DFT results

| crystal | symmetry | system | functional | remark | result |
|---|---|---|---|---|---|
| a-SiOC (9 at.% C, H-free, Si42C10O64 supercell) | - | reaction Si-C + H2O → Si-OH + H-C of one molecule with one Si-C bond, at one 1.98 Å bond picked for a low product, with the attacked Si bonded to 3 O and 1 C, and the leaving C to 4 Si at angles of 108°, 108° and 120° to the bond | r²SCAN+rVV10 | not checked against measurements; the glass is a bond-switching model; other bonds change too | ΔE(free molecule + empty glass → pre-reaction complex) -0.78 eV |
| clean (110) facet of Mo | - | reaction C6H9* + H2 → hexyne + H* at a full inhibitor layer of 3-hexyne (bound by hexyne → C6H9* + ½ H2; 3.3 per nm²), supercell area 1.54 nm², p_gas = 10 Pa | transition-state theory on optB88-vdW//r²SCAN+rVV10 | r2SCAN+rVV10 missed its lab check on layers' densities and losses; a lower path may exist; the loss may only thin the layer; the reference surface relaxed to a lower form; the saddle covers only part of the step; the saddle may be that of another motion; the top comes before the co-reactant splits | log10(r_net / s⁻¹) per site at 150 °C, competing reactions neglected -11.7; log10(r_net / s⁻¹) per site at 250 °C, competing reactions neglected -7.4; log10(r_net / s⁻¹) per site at 350 °C, competing reactions neglected -4.7; log10(r_net / s⁻¹) per site at 450 °C, competing reactions neglected -2.8 |
| amorphous InGaZnO4 with a low mass density of 5.53 g cm⁻³ | - | O atom (bonded to 1 In and 2 Ga; 3.03 Å from the defect) at an O vacancy (charge 0; the missing O was bonded to 2 In and 2 Zn; nearest metals In at 1.6 Å, In at 1.9 Å, Zn at 2.4 Å, Zn at 3.1 Å and Ga at 3.6 Å) | r2SCAN | such values missed their lab check; a learned potential made the glass | C_Q(¹⁷O) 5.99 MHz; electric-field-gradient (EFG) asymmetry η 0.32 |
| Si40O40N18C10H14 model of amorphous SiOCN with 11 at.% hydrogen | - | reaction Si-C + HF → Si-F + H-C of one molecule with one Si-C bond, at one 1.98 Å bond picked for a low transition state, with the attacked Si bonded to 2 O, 1 N and 1 C, and the leaving C to 2 H and 2 Si at angles of 97°, 109° and 140° to the bond | r²SCAN+rVV10 | this method missed its lab check on reaction energies; the glass is a bond-switching model | ΔrG at 25 °C and gas partial pressures of 1 bar each -2.94 eV; ΔrG at 400 °C and gas partial pressures of 1 bar each -2.40 eV; ΔrG at 900 °C and gas partial pressures of 1 bar each -1.69 eV |
| α-Al2O3 | R-3c | P substitutional on O (P_{O}), q = +5, P relaxed into a vacancy–P_i-like complex, phonon–electron scattering omitted, n_def = 1 × 10^20 cm^-3 | r²SCAN + T-matrix and Boltzmann transport | this method missed its lab check on dopants that give free carriers; the defect's scattering is probably a little low | mode-averaged phonon-defect scattering rate at 2 THz with only the interatomic force constants (IFCs) perturbed 4.5 ns⁻¹; mode-averaged phonon-defect scattering rate at 3 THz with only the interatomic force constants (IFCs) perturbed 27 ns⁻¹; mode-averaged phonon-defect scattering rate at 4 THz with only the interatomic force constants (IFCs) perturbed 150 ns⁻¹; mode-averaged phonon-defect scattering rate at 6 THz with only the interatomic force constants (IFCs) perturbed 370 ns⁻¹; mode-averaged phonon-defect scattering rate at 8 THz with only the interatomic force constants (IFCs) perturbed 330 ns⁻¹; mode-averaged phonon-defect scattering rate at 12 THz with only the interatomic force constants (IFCs) perturbed 310 ns⁻¹ |
| monoclinic ordered Ga0.125Al0.875N | Cm | Cr substitutional on Ga (Cr_{Ga}), atomically ordered alloy, each species in equilibrium with its pure elemental phase | r²SCAN with HSE06 band edges | not checked against measurements | defect formation energy E^f for a mid-gap Fermi level 1.11 eV; stable charge state q at midgap EF 1 e |
| bulk solid ZnO | P63mc | etch reaction ZnO(s) + 2 Hacnac(g) → Zn(acnac)2(g) + H2O(g) (acnac = 4-iminopent-2-en-2-olate) | rev-vdW-DF2//r²SCAN+rVV10 | only r2SCAN+rVV10 has a lab check's verdict | overall reaction energy per atom removed 0.39 eV |
| one O atom on free-standing pristine monolayer 1H-MoS2 | - | - | r²SCAN+rVV10 | r2SCAN+rVV10 missed the one such barrier measured; bonds of the sheet break open | sheet-crossing barrier Eb referenced to the landing site 3.46 eV; energy at the permeation saddle point (free-atom limit taken as zero) 0.08 eV; energy relative to ½ O2 (at the transition state for passing through) 2.88 eV |
| CH3NC(CH3)NC* on Al/Ni-terminated NiAl(110) | - | - | r²SCAN+rVV10//rev-vdW-DF2 | the same calculation in rev-vdW-DF2 missed its lab check | formation energy E_f with respect to gaseous CH4, NH3 and H2 5.48 eV |
| aqueous-phase hydrolysis of the Ge-Si linkage by water in the Ge(SiH3)2(OH)-SiH3 cluster representing SiGe | - | direct mechanism in pure water, no adduct, 3 extra explicit H2O, alternative to the lowest-energy path found | ωB97M-V/C-PCM//B3LYP-D4 | this method missed its lab check; ωB97M-V's barriers for Ge and SiGe are far above those from measured etch rates | largest free energy barrier at 25 °C measured from the reactants or any preceding minimum 173.5 kJ/mol |
| amorphous indium gallium oxide with an atomic In:Ga ratio of 3:1 | - | O atom (neighbours Ga at 1.80 Å (which has 4 O), In at 2.16 Å (6 O), In at 2.18 Å (5 O); 2.98 Å from the defect) at an O vacancy (charge +2; the missing O was bonded to 2 In and 1 Ga; nearest metals In at 2.5 Å, In at 2.6 Å, Ga at 2.9 Å, Ga at 3.1 Å and In at 3.5 Å) | LAK on r²SCAN geometries | such values missed their lab check; a learned potential made the glass | C_Q(¹⁷O) 4.42 MHz; electric-field-gradient (EFG) asymmetry η 0.70 |
| Cu | Fm-3m | cleavage through a sheet of Sn on Cu sites in the (110) plane, 2.77 Sn per nm² or 1 per 4 primitive cells of the plane, neutral cell, cut between atomic planes 1.26 Å apart | r2SCAN | - | traction at a rigid opening displacement of 0.25 Å 13.9 GPa; traction at a rigid opening displacement of 0.45 Å 17.8 GPa; traction at a rigid opening displacement of 0.65 Å 18.7 GPa; traction at a rigid opening displacement of 0.9 Å 17.2 GPa; traction at a rigid opening displacement of 1.4 Å 12.3 GPa; traction at a rigid opening displacement of 2.2 Å 5.38 GPa |
| isolated system of one neutral phosphorus atom and one neutral germanium atom | - | lowest of the calculated electronic states | scalar-relativistic r²SCAN | - | E(HOMO) at a distance of 0.2 Å -4.60 eV; E(HOMO) at a distance of 0.25 Å -3.63 eV; E(HOMO) at a distance of 0.3 Å -3.13 eV; E(HOMO) at a distance of 0.35 Å -3.27 eV; E(HOMO) at a distance of 0.4 Å -3.53 eV; E(HOMO) at a distance of 0.45 Å -2.83 eV |
| stack of monoclinic HfO2(010) between TiN(001) electrodes with 3.7 more O per nm² | - | IF1 | LAK | one small model of the interface; the same calculation in HSE06 failed its lab check | ΦBn = EC(oxide) − EF(metal) 1.81 eV |
| Ti–O bond cleavage by F⁻ in the titanium silicate cluster model Ti(OH)3-OSi(OH)3 in aqueous solution | - | 3 added explicit waters, c(etchant) = 1 mol/L, via initial addition of the new group to the metal | ωB97M-V/SMD//B3LYP-D4 | this method missed its lab check; the metal has fewer neighbors than in many solids, so may react far more easily than its film; the metal may hold too few waters; ωB97M-V's barriers on metals are below measured ones; forms with a further bridge, which can be much lower, were left out | largest free energy barrier at 25 °C measured from the reactants or any preceding minimum 46.0 kJ/mol; log10(k_Eyring/s⁻¹) per bond at 25 °C with 1 mol/L etchant 4.7 |
| SiO2 on the polar faces of 4H-SiC | - | C atom (bonded to 1 H at 1.12 Å and 3 Si at 1.91 to 1.96 Å; bonded to the added H; 0.5 Å into the 4H-SiC from the interface at the C face (000-1) of 4H-SiC) at interstitial H (charge +1; at the interface at the C face (000-1) of 4H-SiC) in a stack | HSE06 ΔSCF | atoms' shifts narrowly missed their lab check; one small model of the interface | change in the same atom's C 1s binding energy on introducing the defect 1.77 eV |
| ZnSe | - | F substitutional on Se (F_{Se}) | HSE06 | this method missed its lab check | highest stable charge state 1 e; lower limit of the stable charge states -1 e |
| α-cristobalite SiO2(101) with 4.9 single silanols per nm² | - | etch step (*CH2)2(*O)SiF + HCl(g) → (*CH2)(*O)SiClF + *CH3 (HCl breaking the Si-C back bond; CH2 in place of two of the site's O neighbours), 1.63 nm² cell | rev-vdW-DF2//r²SCAN+rVV10 | r2SCAN+rVV10 missed its lab check on barriers | energy barrier from the adsorbed state 1.95 eV; energy of the transition state relative to the isolated reactants 1.47 eV; reverse barrier 1.37 eV |
| the sublimation Cu2(C10H19N2)2(s) → Cu2(C10H19N2)2(g) (C10H19N2 has SMILES CC(C)(C)N=C1CCC(C)(C)[N-]1) | - | molecular crystal, space group P21/c, 2 formula units per primitive cell | r²SCAN-D4//rev-vdW-DF2 | the same calculation in rev-vdW-DF2 missed its lab check on differences between like compounds | static sublimation energy without vibrational contributions 142.7 kJ/mol; subl. enthalpy (298 K) 139.8 kJ/mol; D4 dispersion contribution to the static sublimation energy 97.2 kJ/mol |
| H-terminated Si(100)-(2×1), one H per surface dimer atom | - | reaction [C4H9O3P]H* + HfCl4 → [C4H9O3P]HfCl3* + HCl at a full inhibitor layer of butylphosphonic acid (bound by BuPO3H2 + H* → PC4H10O3* + H2; 5.1 per nm²), slab cell with a surface area of 1.18 nm² | rev-vdW-DF2//r²SCAN+rVV10 | not checked against measurements; a chelated product may be lower | net reaction energy with reactants and products at infinite separation 2.16 eV |
| atomic O adlayer on Si-terminated NiSi2(111) | - | lateral cell area: 1.15 nm² | RPBE//rev-vdW-DF2 | not checked against measurements; the surface itself rearranges; at best metastable in rev-vdW-DF2; lies above a mixture of thinner and denser layers in rev-vdW-DF2; may be far too high, as forms that rebuild the surface were set aside | E_form per adsorbate (mean, 12.2 nm⁻², O2(g) reference) -2.28 eV |
| Si(CH3)2(CHCH2)* fragmentation step giving Si(CH3)2* + CH2CH* on a θ-CuAl2(001) slab terminated by Al | - | - | rev-vdW-DF2 | this method missed its lab check | activation energy from the adsorbed reactant 0.79 eV |
| alpha-MoSi2 | I4/mmm | - | r²SCAN + Boltzmann transport | this method missed its lab check | a-axis electron mean free path at 295 K, ρλ/ρph 35.7 nm; λc at 295 K, electron mean free path from (ρλ)_c/ρph,c 41.1 nm; current-weighted electron mean free path along the a axis at 295 K 38.0 nm; c-axis electron mean free path at 295 K (current-weighted average) 42.1 nm |
| Sn-substituted InGaZnO4 (R3m, 25% of the Zn sublattice, 3.1×10²¹ cm⁻³) | - | non-SOC calculation, crystal with distinct Ga and Zn layers, ordered array of charge-neutral dopants, undoped lattice constants from r2SCAN | LAK on r²SCAN geometries | not checked against measurements | computed average energy of the dopant-induced band in the gap above Ev 2.83 eV; computed minimum energy E_min of the impurity-derived gap states (vs. VBM) 1.64 eV; computed energy above the VBM of the top of the impurity band in the bandgap 3.18 eV; occupied fraction of the impurity-derived gap states 100 %; Sn character of the in-gap impurity band 29 %; percentage of the dopant-induced band in the gap residing on the atoms next to tin 43 % |